[HSE06 hybrid DFT] Na2GeBr4 (Cmmm, orthorhombic): ΔHf = -1.27 eV per atom
[PET-OMat-S (machine-learned potential)] CoAg5 (Cmmm, orthorhombic) (remark: not the ground state; without LO-TO splitting): top zone-centre optical mode = 174 1/cm
[AM05] CuSi (Immm, orthorhombic): mean density of states in a window of roughly ±0.2 eV centred on EF = 0.258 states/eV per atom, ⟨vF⟩ = 8.475 10⁵ m/s
[HSE06 hybrid DFT] CaPt3ZnAl (P2/m, monoclinic): ΔHf = -0.94 eV per atom
[r2SCAN meta-GGA] PtAsS (Pmn2_1, orthorhombic): ΔHf = -0.44 eV per atom
[DFT-LDA] ordered In0.5Al0.5Te (R-3m, rhombohedral): ΔHf = -0.29 eV per atom
[HSE12s] GaAl3N3As (P3m1): calculated band gap = 0.00 eV
[r2SCAN+SOC] PtGeTe (P213): ΔHf = -0.46 eV per atom
[MACE-MPA-0 (machine-learned potential)] InAl4PSb4 (R3m, rhombohedral) (remark: without LO-TO splitting): top zone-centre optical mode = 381 1/cm
[rVV10] TiPt2S3Se3 (P3m1, trigonal): bulk modulus B = 44 GPa
[GGA-PBEsol] La2ScSnN (P4/mmm, tetragonal), on the lattice of La2YSnN: ρλ figure of merit for c-axis transport = 13.47 10⁻¹⁶ Ω m²
[DFT-LDA] Cr2Ni (Fmmm, orthorhombic): mean density of states in a window of roughly ±0.2 eV centred on EF = 0.902 states/eV per atom, ⟨vF⟩ = 3.267 10⁵ m/s